Calculated properties

a W5Mo3(001) slab (#123) was studied in r2SCAN, where its surface energy equals 3.61 J/m2.
The (100) surface of Ca3Ga2P4 (C2/c) was studied in r2SCAN+rVV10, where its surface energy equals 0.83 J/m2.
a MgCoAl4(211) slab (#51) (ISPIN = 1) was studied in r2SCAN, where its surface energy equals 1.32 J/m2.
a BaRuGa3(310) slab (#221) was studied in r2SCAN, where its surface energy equals 1.06 J/m2.
The (10-11) surface of LiPr2Zn16 (R3m) was studied in r2SCAN, where its surface energy equals 1.19 J/m2.
a GeTe(061) slab (#63) was studied in r2SCAN+D4, where its surface energy equals 0.23 J/m2.
Within r2SCAN, a MgCd2S3(100) slab (#36) is found to have a surface energy of 0.45 J/m2.
a SrCoOSe(21-30) slab (#186) was studied in r2SCAN+rVV10, where its surface energy equals 0.88 J/m2.